[LAK] ordered Hf0.8Zr0.2Se2 (space group P-3m1) (remark: doubtful: it includes the strain energy of another functional's geometry): formation enthalpy = -1.45 eV per atom
[LAK] GeAl2HfO6 (space group P4/mmm) (remark: doubtful: it includes the strain energy of another functional's geometry): formation enthalpy = -2.60 eV per atom